Calculated properties

formula, symmetry, case, functional, remark, defect formation enthalpy ΔHf [eV]
TiNbZnSn, Pmmm, "neutral Sn vacancy, 32-atom cell, from the pure elements", r2SCAN+SOC, -, 2.82
tetragonal La2Mg3Ba, #123, "neutral point defect O_i, 24-atom cell, from the pure elements", r²SCAN, -, -5.30
tetragonal ZnPt4Ca2Si3, #115, "neutral point defect Ca_Zn, 40-atom cell, from the pure elements", r2SCAN+SOC, doubtful: it includes the strain energy of another functional's geometry, 0.62
tetragonal Tl2SeCl2Br4, #87, "neutral point defect V_Se, 36-atom cell, from the pure elements", r²SCAN, doubtful: it includes the strain energy of another functional's geometry, 3.67
trigonal Al2Co8WTi, #156, "neutral point defect V_Al (next to 3 Al, 12 Co and 1 Ti), 36-atom cell, from the pure elements", SevenNet-l3i5 (machine-learned potential), -, 2.13
PdCuSn, I4/mmm, "neutral Cu-on-Sn antisite, 30-atom cell, from the pure elements", SevenNet-0 (machine-learned potential), -, 1.10
monoclinic Ni5Pt2Co2Mn3, #6, "neutral point defect Co_Mn (next to 4 Co, 4 Ni and 4 Pt), 24-atom cell, from the pure elements", optPBE-vdW, doubtful: it includes the strain energy of another functional's geometry, 0.29
monoclinic HgCa2Br6, #12, "neutral point defect Hg_Ca, 27-atom cell, from the pure elements", rVV10, -, 5.07